{"formula": "initially bare Co(0001), after adsorbing 9.5 Cl per nm²", "case": "removal of one surface atom as Co(g), 0.63 nm² cell", "xc": "r2SCAN+rVV10", "remark": "not checked against measurements; an upper bound", "energy cost of removal at the easiest site found, with any ligands abstracted from the surface [eV]": 5.39}